Q: What does rev-vdW-DF2 give for RhAg7 in Fm-3m (remark: doubtful: it includes the strain energy of another functional's geometry)?
A: The formation energy is 0.09 eV per atom.

Q: What does PBEsol+DMFT give for the (001) face of monoclinic Ca₃Co₄Ga₂ in #12 (7.7 Å thick film)?
A: The largest lasting moment of a d shell in the paramagnet is 0.913 μB, the largest instantaneous moment of a d shell is 1.494 μB and the mass enhancement of the quasiparticles is 2.858.

Task: estimate the DFT (LDA) result for the point defect N(O) in hexagonal KCdCO₃F in #188 (sublattice concentration 1/18) (remark: doubtful: it includes the strain energy of another functional's geometry).
Answer: substitution energy 4.43 eV

Task: estimate the DFT-r2SCAN result for the (101̄0) face of hexagonal SrRuGe₃ in #194 (10.6 Å thick film).
Answer: mean distance to the nearest neighbour 2.602 Å, distance between the film's outermost nuclei 9.327 Å and shortest distance between two atoms 2.410 Å

Task: estimate the BEEF-vdW result for tetragonal Y₂IrIn in #123.
Answer: mean Fermi velocity 4.748 10⁵ m/s

Task: estimate the DFT-r2SCAN result for the (110) face of tetragonal Ca₅Au₄Ge in #123 (7.5 Å thick film).
Answer: work function 2.90 eV

Q: What does DFT-HSE06 give for the point defect P(N) (site 2 of 5) in tetragonal ordered Zr₀.₆₂₅Ti₀.₃₇₅N in #123 (12.5% P doping)?
A: The density of states within about 0.4 eV of the Fermi level is 0.329 states/eV per atom.

Task: estimate the MACE-MPA-0 (machine-learned potential) result for BiSb3TeS5 in Pm.
Answer: volume 29.3 Å³ per atom

Q: What does r2SCAN+SOC give for the (110) surface of SrMg4 in I4/m (5.1 Å film)?
A: The density of states within about 0.2 eV of the Fermi level is 0.569 states/eV per atom.

Task: estimate the PBEsol+DMFT result for Al substituting for Ga in MnFeNiGa in F-43m (1 in 8).
Answer: largest lasting moment of a d shell in the paramagnet 3.221 μB and largest instantaneous moment of a d shell 3.453 μB

Q: What does rev-vdW-DF2 give for a sheet of AgP2BiSe6 in R-3 (2 layers)?
A: The mean electron effective mass is 0.19 electron masses.

Task: estimate the r2SCAN+D3(BJ) result for the point defect Sb(Cd) (site 3 of 3) in monoclinic MgCd₆Te₇ in #8 (sublattice concentration 1/12) (remark: doubtful: it includes the strain energy of another functional's geometry).
Answer: substitution energy 2.44 eV

Q: What does DFT-HSE06 give for C substituting for N in Ti4BN2 in Cmcm (1 in 12)?
A: The density of states within about 0.4 eV of the Fermi level is 0.310 states/eV per atom.

Task: estimate the DFT-r2SCAN result for the point defect V(Ba)[0] (site 1 of 2) in trigonal Ba₃YHf₂O₉ in #164 (supercell of 30 atoms).
Answer: density of states within about 0.4 eV of the Fermi level 0.863 states/eV per atom

Q: What does DFT-PBEsol give for tetragonal ScRh₂Pt in #123?
A: The density of states within about 0.4 eV of the Fermi level is 0.861 states/eV per atom, the shear modulus (Hill average) is 114.6 GPa, the Young's modulus (Hill average) is 292.8 GPa, the elastic constant C11 is 329.4 GPa, the elastic constant C12 is 158.2 GPa and the elastic constant C13 is 170.2 GPa.

Q: What does DFT-r2SCAN give for the point defect Pb(Ti) (next to 6 N) in rhombohedral Ti₅Al₂CN₂ in #166 (sublattice concentration 1/20)?
A: The density of states within about 0.4 eV of the Fermi level is 0.431 states/eV per atom.

Task: estimate the HSEsol result for the (100) face of orthorhombic NaCaClBr₂ in #63 (6.2 Å thick film).
Answer: ionization potential 6.42 eV

Q: What does r2SCAN+SOC give for the point defect Se(Te) in NiAs-type PdTe (sublattice concentration 1/16)?
A: The density of states within about 0.4 eV of the Fermi level is 0.502 states/eV per atom.

Q: What does DFT-PBEsol give for AuAsTe in Pnma?
A: The density of states within about 0.4 eV of the Fermi level is 0.287 states/eV per atom.

Q: What does rVV10 give for the point defect P(S) (next to 3 Bi) in monoclinic Bi₃SbS₃Te₃ in #8 (sublattice concentration 1/9)?
A: The substitution energy is 1.66 eV.

Q: What does PBEsol+DMFT give for the (001) face of β-TiCu₄ (12.8 Å thick film)?
A: The largest lasting moment of a d shell in the paramagnet is 0.258 μB, the largest instantaneous moment of a d shell is 1.698 μB and the mass enhancement of the quasiparticles is 1.137.

Task: estimate the vdW-DF-cx result for the (112̄0) face of rhombohedral Sc₂Te₃ in #148 (10.6 Å thick film) (remark: doubtful: it includes the strain energy of another functional's geometry).
Answer: surface energy 0.72 J/m²

Task: estimate the LDA+U result for orthorhombic ordered KNa₁.₅Li₀.₅NiO₂ in #21.
Answer: net magnetic moment 0.17 μB per atom

Task: estimate the DFT-PBEsol result for the (010) face of monoclinic HfNb₂MoC₄ in #12 (7.9 Å thick film).
Answer: work function 3.85 eV